Computed values

## amorphous InGaZnO4, O atom (bonded to 3 In at 2.08 to 2.13 Å), defect-free, quenched sample 6
r²SCAN with semicore states results
remark: such values missed their lab check; a learned potential made the glass
quadrupole coupling C_Q of ¹⁷O: 5.21 MHz